First-principles data

With DFT-PBEsol, we obtain for a (110)-oriented surface of LiPF₆ (Fm3̄m, No. 225) (d_slab = 12.9 Å) a surface energy of 0.18 J/m².

With hybrid DFT (HSE06), we obtain for a (100)-oriented surface of PdMgSrGe₂ (I4̄m2, No. 119) (d_slab = 6.4 Å) (remark: doubtful: it includes the strain energy of another functional's geometry) a surface energy of 1.04 J/m².

With hybrid DFT (HSE06), we obtain for the (11-20) surface of Nb3PdS6 (R-3) (8.7 Å film) (remark: doubtful: it includes the strain energy of another functional's geometry) a surface energy of 0.24 J/m².

Calculations on a (001)-oriented surface of YMgGe (I4/mmm, No. 139) (d_slab = 15.1 Å) with DFT (r2SCAN) yield a surface energy of 0.93 J/m².

With SevenNet-0 (machine-learned potential), we obtain for a (101)-oriented surface of ZnEuSbF (P4/nmm, No. 129) (d_slab = 7.7 Å) a surface energy of 0.44 J/m².

Calculations on a (112̄0)-oriented surface of ScKSe₂ (R3̄m, No. 166) (d_slab = 5.9 Å) with PET-MAD-S 1.6 (machine-learned potential) yield a surface energy of 0.64 J/m².

Calculations on the (101) surface of Fe8Si (I4/mmm) (9.3 Å film) with DFT-PBEsol yield a surface energy of 3.29 J/m².

With hybrid DFT (HSE06), we obtain for a (112̄0)-oriented surface of Rh₇Ir₂ (P3̄1m, No. 162) (d_slab = 7.0 Å) (remark: doubtful: it includes the strain energy of another functional's geometry) a surface energy of 2.67 J/m².

With hybrid DFT (HSE06), we obtain for a (112̄0)-oriented surface of TlRuTeO₆ (P312, No. 149) (d_slab = 10.5 Å) (remark: doubtful: it includes the strain energy of another functional's geometry) a surface energy of 0.71 J/m².

Calculations on a (101̄1)-oriented surface of Sn₆AuPd₈ (R3̄, No. 148) (d_slab = 12.4 Å) with BEEF-vdW (remark: doubtful: it includes the strain energy of another functional's geometry) yield a surface energy of 0.89 J/m².

Calculations on a (112̄0)-oriented surface of SnHfS₂ (R3̄m, No. 166) (d_slab = 13.9 Å) with PET-MAD-S 1.6 (machine-learned potential) yield a surface energy of 0.72 J/m².

With PET-OMat-S (machine-learned potential), we obtain for a (0001)-oriented surface of MoTa₄ (R3̄m, No. 166) (d_slab = 14.1 Å) a surface energy of 3.02 J/m².